BiNiO3 (bismuth nickelate) (Imma)
functional: OFR2
net spin moment: 0.19 Bohr magnetons per atom

Ti2CrCoPt2Al2 (Pmmm), -0.75% uniaxial strain along [100]
functional: DFT (PBEsol)
net spin moment: 0.08 Bohr magnetons per atom

TiZrVS6 (P3m1), in the HfZrVS6 lattice
functional: rev-vdW-DF2
net spin moment: 0.11 Bohr magnetons per atom

KFeF6 (R-3), in the KOsF6 lattice
functional: DFT (PBEsol)
net spin moment: 0.38 Bohr magnetons per atom